First-principles data

Compound & Case & Functional & Remark & Integrated IR absorption intensity per cell, polarised along the surface normal [km/mol] \\
\hline
α-cristobalite SiO$_{2}$(101) slab bearing 4.9 NH$_{2}$ per square nanometer of surface & band of the Si-N stretch of NH2 bonded to Hf and Si (one mode per cell) at the reacting site after the step N-H* + Hf(NEtMe)4 → N-Hf(NEtMe)3* + HNEtMe, 1.6 nm² surface cell & r2SCAN+rVV10 & not checked against measurements; one of several forms of this termination; the product may have lower forms; less sure, as it couples to atoms that were held & 75 \\